When monolayer Ga2Se2Te in the α-In2Se3 structure with atomic sequence Se–Ga–Te–Ga–Se from bottom to top (in a form with both metals fourfold, on its own relaxed lattice) is calculated with DFT (LDA) (remark: not checked against measurements; rough, as the gap is nearly or fully closed; the gap closes away from the polar form, so it's sensitive to the k-mesh; the polar form is unstable), the energy relative to the polar form is -52.29 meV per 5-atom cell.

When an α-In2Se3-type monolayer of In2S2Se (S-In-S-In-Se from the bottom) (the polar form is the one with its fourfold metal below, in a form with sixfold metals and the middle anion off-centre, on the polar form's lattice) is calculated with r²SCAN+rVV10 (remark: not checked against measurements), the energy relative to the polar form is 13.44 meV per 5-atom cell.

We ran DFT (r2SCAN) on an α-In2Se3-type single layer of AlGaSSe2 whose five atomic planes run Se, Al, S, Ga, Se from the bottom up (the polar form is the one with its fourfold metal below, in a form with sixfold metals and the middle anion centred (AbCaB), on the polar form's lattice) (remark: not checked against measurements; the polar form is unstable) and found that its energy relative to the polar form is 455.59 meV per 5-atom cell.

When an α-In2Se3-structured Ga2O3 single layer (in a form with sixfold metals and the middle anion off-centre, on the polar form's lattice) is calculated with r²SCAN+rVV10 (remark: not checked against measurements), the energy relative to the polar form is 77.40 meV per 5-atom cell.

When an α-In2Se3-type monolayer of GaInSe2Te (Se-Ga-Te-In-Se from the bottom) (the polar form is the one with its fourfold metal below, in a form that is polar, but stacked as AbBaC, on the polar form's lattice) is calculated with r²SCAN+rVV10 (remark: not checked against measurements; rough, as the gap is nearly or fully closed; the gap closes away from the polar form, so it's sensitive to the k-mesh), the energy relative to the polar form is -3.52 meV per 5-atom cell.

We ran DFT (PBEsol) on an α-In2Se3-type monolayer of AlInTe3 (Te-Al-Te-In-Te from the bottom) (the polar form is the one with its fourfold metal below, in a form that is polar, but stacked as AbBaC, on its own relaxed lattice) (remark: not checked against measurements; the gap closes away from the polar form, so it's sensitive to the k-mesh) and found that its energy relative to the polar form is 2.18 meV per 5-atom cell.

When an α-In2Se3-type monolayer of Al2Se2Te (Se-Al-Se-Al-Te from the bottom) (the polar form is the one with its fourfold metal below, in a form that is polar, but stacked as AbBaC, on its own relaxed lattice) is calculated with DFT (LDA) (remark: not checked against measurements; the gap closes away from the polar form, so it's sensitive to the k-mesh), the energy relative to the polar form is 10.59 meV per 5-atom cell.

We ran r²SCAN+rVV10 on an α-In2Se3-type monolayer of AlInSeTe2 (Te-Al-Se-In-Te from the bottom) (the polar form is the one with its fourfold metal below, in a form with the polarity reversed, on its own relaxed lattice) (remark: not checked against measurements) and found that its energy relative to the polar form is 277.17 meV per 5-atom cell.